HSE run on Ta8W (I4/mmm), neutral Ta vacancy (8-fold site), 27-atom cell finished: density of states within about 0.4 eV of the Fermi level = 0.946 states/eV per atom